Q: What does r2SCAN+rVV10 give for GaN(10-10) with OH singly capping each uppermost Ga and H singly capping each uppermost N, 4.1 OH per nm² of which are substituted by Cl (0.99 nm² supercell) (remark: from a provisional projection)?
A: The mean ICOHP of the intact Ga–N back bonds before modification, for surface Ga bonded to 1 Cl of the added atoms is -5.52 eV and the final-state average ICOHP of the unbroken back bonds to N of surface Ga atoms having 1 added Cl neighbours is -5.51 eV.